Simulation summary

| crystal | space group | system | theory | result |
|---|---|---|---|---|
| Mg4CdSe5 | P3m1 | - | AMSET without the carriers' screening of phonons (r2SCAN's bands fitted to HSE06's, with spin-orbit coupling) | fraction of electron scattering due to polar phonons in the pure crystal at 900 K 94 %; thermoelectric power factor (PF) anisotropy ratio, best/worst axis, with electron doping optimised for the best axis (AMSET, T = 900 K) 68.5; n-type PF_max at 900 K (AMSET, best axis) 2.9 μW/(cm K²); electron conductivity σ_n at 900 K (10¹⁹ electrons/cm³, AMSET) 32 S/cm; AMSET-calculated mobility at 900 K for an electron concentration of 10¹⁹ cm⁻³ 20 cm²/Vs |
| strontium orthogermanate (Sr2GeO4) | P2_1/c | - | AMSET without the carriers' screening of phonons (r2SCAN's bands fitted to HSE06's, with spin-orbit coupling) | fraction of electron scattering due to polar phonons in the pure crystal at 900 K 99 %; thermoelectric power factor (PF) anisotropy ratio, best/worst axis, with electron doping optimised for the best axis (AMSET, T = 900 K) 1.1; n-type PF_max at 900 K (AMSET, best axis) 1.9 μW/(cm K²); electron conductivity σ_n at 900 K (10¹⁹ electrons/cm³, AMSET) 9 S/cm; AMSET-calculated mobility at 900 K for an electron concentration of 10¹⁹ cm⁻³ 6 cm²/Vs |
| Zn3Al2Te6 | C2 | temperature: 900, bands: hse06, carriers: electrons, doping: 19 | AMSET without the carriers' screening of phonons (r2SCAN's bands fitted to HSE06's, with spin-orbit coupling) | fraction of electron scattering due to polar phonons in the pure crystal at 900 K 84 %; inverse electron lifetime due to polar phonons in the impurity-free crystal at 900 K 118.3 per ps; AMSET thermopower at n = 10¹⁹ cm⁻³ and T = 900 K -456 μV/K |
| SnGeO4 | Cmmm | - | AMSET without the carriers' screening of phonons (r2SCAN's bands fitted to HSE06's, with spin-orbit coupling) | fraction of electron scattering due to polar phonons in the pure crystal at 900 K 97 %; thermoelectric power factor (PF) anisotropy ratio, best/worst axis, with electron doping optimised for the best axis (AMSET, T = 900 K) 1.4; n-type PF_max at 900 K (AMSET, best axis) 3.2 μW/(cm K²); electron conductivity σ_n at 900 K (10¹⁹ electrons/cm³, AMSET) 35 S/cm; AMSET-calculated mobility at 900 K for an electron concentration of 10¹⁹ cm⁻³ 22 cm²/Vs |
| Mg2ZnBN3 | P63/mmc | - | AMSET without the carriers' screening of phonons (r2SCAN's bands fitted to HSE06's, with spin-orbit coupling) | fraction of electron scattering due to polar phonons in the pure crystal at 900 K 99 %; thermoelectric power factor (PF) anisotropy ratio, best/worst axis, with electron doping optimised for the best axis (AMSET, T = 900 K) 1.8; n-type PF_max at 900 K (AMSET, best axis) 4.1 μW/(cm K²); electron conductivity σ_n at 900 K (10¹⁹ electrons/cm³, AMSET) 34 S/cm; AMSET-calculated mobility at 900 K for an electron concentration of 10¹⁹ cm⁻³ 21 cm²/Vs |
| BiGaO3 | Pcca | - | AMSET without the carriers' screening of phonons (r2SCAN's bands fitted to HSE06's, with spin-orbit coupling) | fraction of electron scattering due to polar phonons in the pure crystal at 900 K 99 %; thermoelectric power factor (PF) anisotropy ratio, best/worst axis, with electron doping optimised for the best axis (AMSET, T = 900 K) 1.6; n-type PF_max at 900 K (AMSET, best axis) 2.4 μW/(cm K²); electron conductivity σ_n at 900 K (10¹⁹ electrons/cm³, AMSET) 12 S/cm; AMSET-calculated mobility at 900 K for an electron concentration of 10¹⁹ cm⁻³ 7 cm²/Vs |
| ordered MgSe0.8S0.2 | Immm | - | AMSET without the carriers' screening of phonons (r2SCAN's bands fitted to HSE06's, with spin-orbit coupling) | fraction of electron scattering due to polar phonons in the pure crystal at 900 K 99 %; thermoelectric power factor (PF) anisotropy ratio, best/worst axis, with electron doping optimised for the best axis (AMSET, T = 900 K) 1.5; n-type PF_max at 900 K (AMSET, best axis) 9.7 μW/(cm K²); electron conductivity σ_n at 900 K (10¹⁹ electrons/cm³, AMSET) 22 S/cm; AMSET-calculated mobility at 900 K for an electron concentration of 10¹⁹ cm⁻³ 14 cm²/Vs |
| LaIrO3 | Pnma | - | AMSET without the carriers' screening of phonons (r2SCAN's bands fitted to HSE06's, with spin-orbit coupling) | fraction of electron scattering due to polar phonons in the pure crystal at 900 K 80 %; thermoelectric power factor (PF) anisotropy ratio, best/worst axis, with electron doping optimised for the best axis (AMSET, T = 900 K) 2.3; n-type PF_max at 900 K (AMSET, best axis) 13.5 μW/(cm K²); electron conductivity σ_n at 900 K (10¹⁹ electrons/cm³, AMSET) 2 S/cm; AMSET-calculated mobility at 900 K for an electron concentration of 10¹⁹ cm⁻³ 1 cm²/Vs |
| gallium monoxide (GaO) | Imm2 | - | AMSET without the carriers' screening of phonons (r2SCAN's bands fitted to HSE06's, with spin-orbit coupling) | fraction of electron scattering due to polar phonons in the pure crystal at 900 K 94 %; thermoelectric power factor (PF) anisotropy ratio, best/worst axis, with electron doping optimised for the best axis (AMSET, T = 900 K) 1.5; n-type PF_max at 900 K (AMSET, best axis) 4.2 μW/(cm K²); electron conductivity σ_n at 900 K (10¹⁹ electrons/cm³, AMSET) 30 S/cm; AMSET-calculated mobility at 900 K for an electron concentration of 10¹⁹ cm⁻³ 19 cm²/Vs |
| CdMg2O3 | P-3m1 | - | AMSET without the carriers' screening of phonons (r2SCAN's bands fitted to HSE06's, with spin-orbit coupling) | fraction of electron scattering due to polar phonons in the pure crystal at 900 K 99 %; thermoelectric power factor (PF) anisotropy ratio, best/worst axis, with electron doping optimised for the best axis (AMSET, T = 900 K) 1.0; n-type PF_max at 900 K (AMSET, best axis) 2.1 μW/(cm K²); electron conductivity σ_n at 900 K (10¹⁹ electrons/cm³, AMSET) 18 S/cm; AMSET-calculated mobility at 900 K for an electron concentration of 10¹⁹ cm⁻³ 11 cm²/Vs |